Q: What does rev-vdW-DF2 give for the indium telluride InTe2 [#164]?
A: The elastic Debye temperature θ_D is 164.8 K.

Task: estimate the r²SCAN result for Ag2MgZrSeS3 [#6].
Answer: elastic Debye temperature θ_D 244.1 K

Q: What does r²SCAN give for PbB2ZrO6 [#148]?
A: The elastic Debye temperature θ_D is 421.3 K.

Task: estimate the r²SCAN result for BaLaFeSnO6 [#7] (at the lattice parameters of SrLaFeSnO6).
Answer: elastic Debye temperature θ_D 480.1 K

Task: estimate the r²SCAN result for RbAlAsH [#186] (at the lattice parameters of RbAlPH).
Answer: elastic Debye temperature θ_D 325.6 K

Task: estimate the GGA-PBEsol result for In8Sb2AsP3 [#6].
Answer: elastic Debye temperature θ_D 229.3 K

Task: estimate the GGA-PBEsol result for the plutonium germanide Pu3Ge [#99].
Answer: elastic Debye temperature θ_D 192.3 K

Q: What does GGA-PBEsol give for Hf11Mo intermetallic [#71]?
A: The elastic Debye temperature θ_D is 198.8 K.